{"formula": "Ta3Al3C", "sg": "#227", "xc": "DFT (r2SCAN)", "remark": "without LO-TO splitting", "ω_max(Γ) [cm-1]": 649}
{"formula": "TiV2O6", "sg": "#8", "xc": "r2SCAN+U", "remark": "without LO-TO splitting", "ω_max(Γ) [cm-1]": 841}
{"formula": "apatite-type Sr10(PO4)6S", "xc": "DFT (r2SCAN)", "remark": "without LO-TO splitting", "ω_max(Γ) [cm-1]": 1106}
{"formula": "BaAs", "sg": "#189", "xc": "r2SCAN+rVV10", "remark": "without LO-TO splitting", "ω_max(Γ) [cm-1]": 246}
{"formula": "ErPS", "sg": "#62", "xc": "DFT (r2SCAN)", "remark": "without LO-TO splitting", "ω_max(Γ) [cm-1]": 409}
{"formula": "Mg3MoN3", "sg": "#63", "xc": "DFT (r2SCAN)", "remark": "without LO-TO splitting", "ω_max(Γ) [cm-1]": 828}
{"formula": "Sr2Ag2SbP", "sg": "#187", "xc": "r2SCAN+rVV10", "remark": "without LO-TO splitting", "ω_max(Γ) [cm-1]": 196}
{"formula": "Ba5Sm8Mn4O21", "sg": "#87", "xc": "r2SCAN+U", "remark": "without LO-TO splitting", "ω_max(Γ) [cm-1]": 586}
{"formula": "La2N2Te", "sg": "#15", "xc": "DFT (r2SCAN)", "remark": "without LO-TO splitting", "ω_max(Γ) [cm-1]": 1018}
{"formula": "Cs7Ni4F15", "sg": "#14", "xc": "r2SCAN+U", "remark": "without LO-TO splitting", "ω_max(Γ) [cm-1]": 469}
{"formula": "Ba6Y2W3O18", "sg": "R-3m", "xc": "DFT (r2SCAN)", "remark": "without LO-TO splitting", "ω_max(Γ) [cm-1]": 849}
{"formula": "CrV(PO4)2F2", "sg": "#2", "xc": "r2SCAN+U", "remark": "without LO-TO splitting", "ω_max(Γ) [cm-1]": 1144}
{"formula": "Cs3NiF7", "sg": "#127", "xc": "r2SCAN+U", "remark": "without LO-TO splitting", "ω_max(Γ) [cm-1]": 655}
{"formula": "EuDy2S4", "sg": "#62", "xc": "DFT (r2SCAN)", "remark": "without LO-TO splitting", "ω_max(Γ) [cm-1]": 342}
{"formula": "AgCrO2F2", "sg": "#11", "xc": "r2SCAN+U", "remark": "without LO-TO splitting", "ω_max(Γ) [cm-1]": 832}
{"formula": "Fe2Ge3O8", "sg": "C2/m", "xc": "r2SCAN+U", "remark": "without LO-TO splitting", "ω_max(Γ) [cm-1]": 760}